Simulation summary

With r2SCAN on HSE06 geometries, we obtain for Ag on Zn's site next to interstitial Li in wurtzite ZnO [P63mc] (charge +1, spin 1/2, about Cs symmetry, nucleus: O with 3 Zn at 1.96 to 2.03 Å and 1 Ag at 2.04 Å, 2.04 Å from the atom with the most spin) an e²qQ/h for ¹⁷O of -1.80 MHz and a net unpaired spin inside the atomic Voronoi polyhedron of 0.148 electrons.
Calculations on the C$_{\mathrm{O}}$–N$_{\mathrm{O}}$ pair in m-zirconium(IV) oxide (charge 0, spin 1/2, on the O site with 4 Zr at a mean 2.21 Å and the O site with 3 Zr at a mean 2.09 Å, about C1 symmetry, nucleus: O with 3 Zr at 2.06 to 2.14 Å, 4.95 Å from the atom with the most spin) with r2SCAN on HSE06 geometries (remark: this charge is never the stable one) yield an e²qQ/h for ¹⁷O of -0.84 MHz and a net unpaired spin inside the atomic Voronoi polyhedron of 0.011 electrons.